Simulation summary

an optimally tuned hybrid (PBE-based, with a spin-orbit correction) predicts that monoclinic Cu2GeS3 [Cc] has a calculated E_g,dir − E_g,fund (OT hybrid functional) of 0.00 eV.

r²SCAN gives Hf4C3O [Cmmm] an E_form of -1.6 eV atom⁻¹.